DFT results

According to DFT (PBE), AgSb2Au (No. 65) (under 4.5 GPa pressure) has a N(E) within ~0.2 eV of EF of 0.381 states/eV per atom and a Fermi-surface average of vF of 12.34 10⁵ m/s. At the r2SCAN+rVV10 level, TaZrC2 (No. 166) (+2.4% [0001]/[1-100] shear strain) shows a N(E) within ~0.2 eV of EF of 0.276 states/eV per atom and a Fermi-surface average of vF of 7.606 10⁵ m/s.